SevenNet-0 (machine-learned potential) gives In1 Mn1 (space group P6/mmm, #191) (+1% uniaxial strain along [11-20]) a lowest q = 0 optical phonon frequency ν_opt (minus sign if imaginary) of 44.39 1/cm. PET-OMat-S (machine-learned potential) gives As1 Ca4 P2 Rb1 (space group P4/mmm, #123) a lowest q = 0 optical phonon frequency ν_opt (minus sign if imaginary) of -27.79 1/cm.